Computed values

Crystal  Space group  System  Method  Remark  Result
BaPd₂Bi₃  #166  Biᵢ (q = 0) center, 24 atoms/cell  HISS  -  DOS near EF (about ±0.4 eV) 0.249 states/eV per atom
Hf₄CuP  #124  Zn(Cu) center, 1 out of 4  r2SCAN meta-GGA  -  DOS near EF (about ±0.4 eV) 0.758 states/eV per atom
MoPt₃  #47  Ni(Pt) center (next to 4 Mo and 8 Pt), with 16.7% nickel  r2SCAN meta-GGA  -  DOS near EF (about ±0.4 eV) 0.803 states/eV per atom
HfCrSi  Pnma  Y substituting for Hf, 1 in 8  HISS  -  DOS near EF (about ±0.4 eV) 0.255 states/eV per atom
Zr₅Te₆  #164  W(Zr) center (site 2 of 4), 1 out of 15  HSE06 hybrid DFT  -  DOS near EF (about ±0.4 eV) 0.448 states/eV per atom
VMnFeCo  #216  -  r2SCAN meta-GGA  doubtful  DOS near EF (about ±0.4 eV) 0.359 states/eV per atom; spin polarization near the Fermi level 42.92 %; highest spin moment of any atom 3.138 Bohr magnetons
SrIrSi  #198  As(Si) center, 1 out of 8  optPBE-vdW  -  DOS near EF (about ±0.4 eV) 0.561 states/eV per atom
Mg₆AuBi₂  #189  v(Mg) (q = 0) center (10-fold site), 27 atoms/cell  DFT (PBEsol)  -  DOS near EF (about ±0.4 eV) 0.353 states/eV per atom